Formula; Space group; System; Method; Result
MgAu₂; #139; (110)-oriented surface; r2SCAN; work function φ 4.37 eV
lanthanum orthotellurate (La₂TeO₆); #4; -; r2SCAN; heat of formation -2.73 eV per atom